With DFT-PBEsol, we obtain for LaScCo2C2 (P21) a magnetization M of 0.00 μB per atom.
Calculations on Ti$_{2}$SiS$_{5}$ (P-1) with r2SCAN+rVV10 (remark: the magnetic order is undecided) yield a magnetization M of 0.12 μB per atom.
With DFT (r2SCAN), we obtain for Mn$_{7}$Ga$_{3}$Al$_{2}$ (P4/mmm) a magnetization M of 0.00 μB per atom.
Calculations on ThCo$_{2}$Si$_{2}$ (I4/mmm) with DFT-PBEsol yield a magnetization M of 0.18 μB per atom.